Calculated properties

bare Mo(110), surface Mo atom (bonded to 10 Mo, and to C of the adsorbate; level with the adsorbate-free surface's top heavy atom; one of 2 alike) beside intact adsorbed RuCp2, coverage 0.89 per nm² | r2SCAN ΔSCF on r2SCAN+rVV10 geometries (remark: its lab check passed, but had no case like this; partly dissociated, with a bond stretched by over 18%) | Mo 3d5/2 core-level binding energy relative to E_F (calibrated against one experimental peak) 227.73 eV | E_B(Mo 3d5/2) − E_B(substrate Mo 3d5/2) -0.17 eV | initial-state contribution to the substrate-referenced molybdenum 3d5/2 binding-energy shift -0.05 eV | final-state (screening) contribution to the Mo 3d5/2 binding energy shift from the substrate line -0.12 eV
Ge(100)-(2×1), with one SH and one H on each dimer, and every SH on the same side of the row, Mo atom (in ClMoO2; bonded to 2 O and Cl, and to S of the surface) of the adsorbed product of the step S-H* + MoO2Cl2 → S-MoO2Cl* + HCl, coverage 0.78 per nm² | r2SCAN ΔSCF on r2SCAN+rVV10 geometries (remark: its lab check passed, but had no case like this; its calibration, in a metal, may not carry over; the product may have lower forms; less sure, as electrons probably drifted into a level that the hole pulls down; functionals disagree widely; less sure for a transition metal in a compound) | Mo 3d5/2 BE (vs. E_vac of the adsorbate-free surface, one-point calibration to experiment) 236.01 eV
uncovered (110) face of tantalum, Mo atom (bonded to 5 Cl, and to 4 Ta of the surface) of intact adsorbed MoCl5, adsorbed at an areal density of 0.81/nm² | r2SCAN ΔSCF on r2SCAN+rVV10 geometries (remark: its lab check passed, but had no case like this; its calibration, in a metal, may not carry over; at best metastable, as a reacted form is lower; less sure for a transition metal in a compound) | Mo 3d5/2 core-level binding energy relative to E_F (calibrated against one experimental peak) 227.67 eV
bare Ni(111), Mo atom (in ClMoO2; bonded to 2 O and Cl, and to Ni of the surface) of the adsorbed product of the step MoO2Cl2 → MoO2Cl* + Cl*, coverage 1.20 per nm² | RPBE ΔSCF on r2SCAN+rVV10 geometries (remark: its lab check passed, but had no case like this; its calibration, in a metal, may not carry over; the product may have lower forms; less sure for a transition metal in a compound) | Mo 3d5/2 core-level binding energy relative to E_F (calibrated against one experimental peak) 229.36 eV
pristine (0001) facet of hexagonal-phase La2O3, Mo atom (bonded to 2 O and 2 Cl, and to O of the surface) of intact adsorbed MoO2Cl2, adsorbed at an areal density of 0.83/nm² | PBEsol ΔSCF on r2SCAN+rVV10 geometries (remark: its lab check passed, but had no case like this; its calibration, in a metal, may not carry over; a little less sure, as it converged slowly; less sure for a transition metal in a compound) | Mo 3d5/2 BE (vs. E_vac of the adsorbate-free surface, one-point calibration to experiment) 236.48 eV
ZnO(10-10) (wurtzite), hydroxylated, with 3.0 terminal OH/nm², 3.0 bridging OH/nm² and 3.0 H2O/nm², Mo atom (in ClMoO2; bonded to 2 O and Cl, and to O of the surface) of reacted MoO2Cl2 (split into ClHMoO3 (with OH from the slab, with no bond to the surface) and Cl (on Zn)), adsorbed at an areal density of 0.75/nm² | HSE06 ΔSCF on r2SCAN+rVV10 geometries (remark: its lab check passed, but had no case like this; its calibration, in a metal, may not carry over; other products may be lower; less sure, as electrons probably drifted into a level that the hole pulls down; functionals disagree widely; less sure for a transition metal in a compound) | Mo 3d5/2 BE (vs. E_vac of the adsorbate-free surface, one-point calibration to experiment) 238.17 eV
uncovered (111) face of silver, Mo atom (in Cl4Mo; bonded to 4 Cl, and to 2 Ag of the surface) of the adsorbed product of the step MoCl5 → MoCl4* + Cl*, adsorbed at an areal density of 0.87/nm² | r2SCAN ΔSCF on r2SCAN+rVV10 geometries (remark: its lab check passed, but had no case like this; may be in another magnetic state; its calibration, in a metal, may not carry over; the product may have lower forms; less sure for a transition metal in a compound) | Mo 3d5/2 core-level binding energy relative to E_F (calibrated against one experimental peak) 226.47 eV